First-principles data

Within r²SCAN, the (100) surface of β-Sr2SiO4 (P21/c) is found to have a surface energy of 0.97 J/m2. the MoN (10-10) surface (P63/mmc) was studied in r²SCAN, where its surface energy equals 2.22 J/m2. Within r²SCAN+U, the Mg4InV3P16O48 (11-1) surface (P-1) (remark: perhaps lowered by a distortion) is found to have a surface energy of 1.07 J/m2. the Ti6Ru6OsAl (12-32) surface (R-3) was studied in r²SCAN, where its surface energy equals 3.12 J/m2. the Al5Rh3O12 (10-17) surface (R3) was studied in r²SCAN (remark: may be polar), where its surface energy equals 2.16 J/m2. the Ni5Mo7O26 (001) surface (P2) was studied in r²SCAN+U+rVV10, where its surface energy equals 0.40 J/m2. The (13-1) surface of Cu3MgGaSnO6 (C2) was studied in r²SCAN, where its surface energy equals 0.91 J/m2. Within r²SCAN, the NaCa2Mg8Rh4 (110) surface (I4/mmm) is found to have a surface energy of 0.93 J/m2. Within r²SCAN+rVV10, the LiBa3BiTe2 (201) surface (Cmce) is found to have a surface energy of 0.54 J/m2. Within r²SCAN, the (11-20) surface of Cs2TiW3O12 (R3m) is found to have a surface energy of 0.59 J/m2. Within r²SCAN+rVV10, the (100) surface of CsZn4Ga5Te3Se9 (P1) is found to have a surface energy of 0.56 J/m2. Within r²SCAN, the CsAg5Se3 (101) surface (P42/mnm) (remark: perhaps lowered by a distortion) is found to have a surface energy of 0.40 J/m2.